| crystal | method | remark | result |
|---|---|---|---|
| reaction SiH3N(CH3)2* → N(CH3)2* + SiH3* on Ru/Si-terminated CsCl-type RuSi(110) | harmonic transition-state theory on RPBE//rev-vdW-DF2 | the saddle has no imaginary mode on a rigid slab; it probably has a faster way to split | log10 of the forward rate constant in s⁻¹ (200 °C) 2.0; log10 of the forward rate constant in s⁻¹ (300 °C) 4.0; log10 of the forward rate constant in s⁻¹ (400 °C) 5.4; log10 of the backward rate constant in s⁻¹ (300 °C, per site at unit coverages) 8.7; log10 of the reaction probability per collision from the gas (300 °C) -7.5 |
| dissociation step *CHC(O)O → *CO2 + *CH on the (211) facet of Rh | harmonic transition-state theory on r2SCAN+rVV10//rev-vdW-DF2 | the same calculation in rev-vdW-DF2 missed its lab check on barriers; the slab's lower magnetic state isn't used | log10 of the forward rate constant in s⁻¹ (200 °C) 6.3; log10 of the forward rate constant in s⁻¹ (300 °C) 7.5; log10 of the forward rate constant in s⁻¹ (400 °C) 8.4; log10 of the backward rate constant in s⁻¹ (300 °C, per site at unit coverages) -0.4 |